Simulation summary

According to r²SCAN+rVV10, C8H8Br2N2O3 in Cc has a C$_{46}$ of 1.3 GPa.
According to r2SCAN, FePt5Cu2 in I4/mmm has a net magnetic moment μ of 0.66 μB/atom.
According to r2SCAN, PaPd6Tl in P4/mmm, No. 123 has an electric field gradient V$_{zz}$ at Tl of 2.26 ×10²¹ V/m² and a η of the EFG at Tl of 0.00.
At the r2SCAN level, YVMnSi$_{2}$ in No. 119 shows an Y 4d orbital occupancy per atom of 2.2, a centre of gravity of the occupied Y 4d states with respect to the Fermi energy of -2.67 eV, a V 3d orbital occupancy per atom of 3.9, a centre of gravity of the occupied V 3d states with respect to the Fermi energy of -1.76 eV, a Mn 3d orbital occupancy per atom of 5.7 and a centre of gravity of the occupied Mn 3d states with respect to the Fermi energy of -2.69 eV.
According to r2SCAN, Zr$_{4}$NbGa$_{3}$ in No. 140 has a net magnetic moment μ of 0.00 μB/atom.
According to r²SCAN+rVV10, CsTlCuCl$_{6}$ in No. 5 has a heat of formation of -1.21 eV atom⁻¹.
At the r2SCAN level, HfZrB3 in Cmcm shows an optical absorption per unit volume of a small spherical particle in water between 400 and 700 nm of 13 μm²/μm³ and an optical absorption per unit volume of a small spherical particle in water between 700 and 1350 nm of 5.9 μm²/μm³.
According to r2SCAN, Gd2CoSi2 in C2/m has a mean atoms-in-molecules (AIM) charge on Gd of 1.35 e, a mean atoms-in-molecules (AIM) charge on Co of -0.56 e and a mean atoms-in-molecules (AIM) charge on Si of -1.07 e.